Ru(0001), with a quarter layer of O in hcp hollows (2×2), inhibitor layer of aniline (bound by aniline → C6H6N* + ½ H2), 1.76 nm² cell | optB88-vdW//r2SCAN+rVV10 (remark: r2SCAN+rVV10 missed its lab check on layers' densities and losses) | saturated surface coverage, with filling stopped when sites run out or the energy gain per further molecule is more than 0.6 eV below that of the first: 4.0 molecules per nm²
amorphous HfO₂ surface with an OH density of 6.7 nm⁻², inhibitor layer of 1-hexyne (bound by BuCCH + OH* → C6H9* + H2O), 1.19 nm² cell | optB88-vdW//r2SCAN+rVV10 (remark: r2SCAN+rVV10 missed its lab check on layers' densities and losses; one patch of a glass that a learned potential made; the full layer is unfavourable at 200 °C and 100 Pa) | saturated surface coverage, with filling stopped when sites run out or the energy gain per further molecule is more than 0.7 eV below that of the first: 5.9 molecules per nm²
clean TiN(100) surface, inhibitor layer of thiophene (bound by thiophene → C4H3S* + ½ H2), 1.78 nm² cell | r2SCAN+rVV10 (remark: this method missed its lab check on layers' densities and losses; its electronic state is in doubt; this layer may not form) | saturated surface coverage, with filling stopped when sites run out or the energy gain per further molecule is more than 0.5 eV below that of the first: 3.9 molecules per nm²
amorphous Al₂O₃ surface with an OH density of 7.2 nm⁻², inhibitor layer of (dimethylamino)dimethyl(octyl)silane (bound by SiMe2(nOct)(NMe2) + H* → SiC10H23* + C2H7N), 1.11 nm² cell | rev-vdW-DF2//r2SCAN+rVV10 (remark: r2SCAN+rVV10 missed its lab check on layers' densities and losses; one patch of a glass that a learned potential made; the slab has a lower form) | saturated surface coverage, with filling stopped when sites run out or the energy gain per further molecule is more than 0.8 eV below that of the first: 2.7 molecules per nm²
amorphous WO₃ with 4.1 OH/nm² (model of the native oxide on W), inhibitor layer of (dimethylamino)trimethylsilane (bound by SiMe3(NMe2) + H* → SiC3H9* + C2H7N), 1.46 nm² cell | r2SCAN+rVV10 (remark: this method missed its lab check on layers' densities and losses; one patch of a glass that a learned potential made; sensitive to the site) | saturated surface coverage, with filling stopped when sites run out or the energy gain per further molecule is more than 1.0 eV below that of the first: 2.7 molecules per nm²
bare C54-phase TiSi₂(001), inhibitor layer of butylphosphonic acid (bound by BuPO3H2 → PC4H10O3* + H*), 1.57 nm² cell | rev-vdW-DF2//r2SCAN+rVV10 (remark: r2SCAN+rVV10 missed its lab check on layers' densities and losses; sensitive to the site; the slab has a lower form) | saturated surface coverage, with filling stopped when sites run out or the energy gain per further molecule is more than 1.7 eV below that of the first: 3.8 molecules per nm²
amorphous Ta₂O₅ surface with an OH density of 4.7 nm⁻², inhibitor layer of ethanol (bound by EtOH + OH* → C2H5O* + H2O), 1.27 nm² cell | ωB97M-V//r2SCAN+rVV10 (remark: r2SCAN+rVV10 missed its lab check on layers' densities and losses; one patch of a glass that a learned potential made; the slab has a lower form) | saturated surface coverage, with filling stopped when sites run out or the energy gain per further molecule is more than 0.7 eV below that of the first: 4.7 molecules per nm²
clean (111) facet of Cu, inhibitor layer of hexafluoroacetylacetone (enol) (bound by Hhfac → C5HO2F6* + ½ H2), 1.48 nm² cell | r2SCAN+rVV10 (remark: this method missed its lab check on layers' densities and losses) | saturated surface coverage, with filling stopped when sites run out or the energy gain per further molecule is more than 0.5 eV below that of the first: 2.7 molecules per nm²